Calculated properties

optB86b-vdW run on TeIBr (P2_1/c) finished: density = 4.77 g/cm³, energy above competing phases = 117 meV/atom
r2SCAN+rVV10 run on DyCl3 (Cmcm) finished: density = 4.76 g/cm³, energy above competing phases = -791 meV/atom; vs expt.: DyCl3 (C2/m): density = 3.67 g/cm³ (273 K)
DFT-r2SCAN run on YAgS2 (R-3m) finished: density = 5.05 g/cm³, energy above competing phases = 38 meV/atom
r2SCAN+rVV10 run on TlCu2Te2 (I4/mmm) finished: density = 8.03 g/cm³, energy above competing phases = -28 meV/atom, cohesive energy = 3.31 eV/atom, states at Fermi level = 0.33 per eV per atom
DFT-r2SCAN run on BaSr (Pm-3m) finished: density = 3.08 g/cm³, cohesive energy = 1.90 eV/atom, states at Fermi level = 1.33 per eV per atom
r2SCAN+rVV10 run on LiAlP2S6 (R3) finished: density = 2.44 g/cm³, energy above competing phases = 11 meV/atom, cohesive energy = 3.85 eV/atom
DFT-r2SCAN run on Ca2PdBN2 (P4/mmm) finished: density = 4.28 g/cm³, energy above competing phases = 279 meV/atom, cohesive energy = 4.93 eV/atom, states at Fermi level = 0.35 per eV per atom
rev-vdW-DF2 run on SnAsI (Pnma) finished: density = 5.23 g/cm³
DFT-r2SCAN run on NbPO5 (P1), ISPIN = 1 finished: density = 3.39 g/cm³, cohesive energy = 6.09 eV/atom
r2SCAN+rVV10 run on Mg3SnO (Pm-3m) finished: density = 4.24 g/cm³, energy above competing phases = 195 meV/atom, cohesive energy = 3.53 eV/atom, states at Fermi level = 0.08 per eV per atom
DFT-r2SCAN run on Li3DyCuAg3 (P4mm) finished: density = 6.96 g/cm³, energy above competing phases = 64 meV/atom, states at Fermi level = 0.36 per eV per atom
r2SCAN+D4 run on LuBi3O6 (R3) finished: density = 9.67 g/cm³, energy above competing phases = 69 meV/atom